Simulation summary

r2SCAN+rVV10 run on Sc4AlSeS2 (P2/m) finished: density of states within about 0.2 eV of the Fermi level = 0.409 states/eV per atom
revTPSS run on Ni4SiGe3 (Pm), +3% biaxial strain in (010), no Poisson relaxation finished: density of states within about 0.2 eV of the Fermi level = 0.319 states/eV per atom